VNi6Ga [P4/mmm] / r²SCAN / Drude plasma energy ħΩ_p: 1.98 eV / Fermi velocity vF (rms): 3.15 ×10⁵ m/s / product of electrical resistivity ρ and carrier mean free path λ: 44.6 ×10⁻¹⁶ Ω m² / ħω_p,min: 1.91 eV / maximum plasma frequency: 2.11 eV / ρλ along the most favorable axis: 40.3 ×10⁻¹⁶ Ω m²
cubic GaZnRhCr [F-43m] / r²SCAN / optical absorption per unit volume of a small spherical particle in water between 400 and 700 nm: 17 μm²/μm³ / optical absorption per unit volume of a small spherical particle in water between 700 and 1350 nm: 9.1 μm²/μm³
Cu3Au12Al [P4/mmm] / r²SCAN / Drude plasma energy ħΩ_p: 6.54 eV / Fermi velocity vF (rms): 9.53 ×10⁵ m/s / product of electrical resistivity ρ and carrier mean free path λ: 11.4 ×10⁻¹⁶ Ω m² / ħω_p,min: 6.54 eV / maximum plasma frequency: 6.55 eV / ρλ along the most favorable axis: 11.2 ×10⁻¹⁶ Ω m²
tetragonal PdSe [P4_2/m] / HSE06 + SOC / largest eigenvalue of the hole effective mass tensor: 1.5 m0 / m*_DOS,h: 1.9 m0 / effective density of states at the valence band edge at 300 K: 6.7e+19 cm⁻³